DFT results

[vdW-DF-cx] AgW3 in Cmmm: calculated band gap E_g = 0.0 eV
[DFT-PBEsol] Ge4S5O3 in P1: static relative permittivity = 9
[DFT-PBEsol] Cu2LaMg in P63/mmc: formation energy per atom = -0.1 eV atom⁻¹
[TPSSh] AlGa2PAs2 in P3m1: calculated band gap E_g = 1.8 eV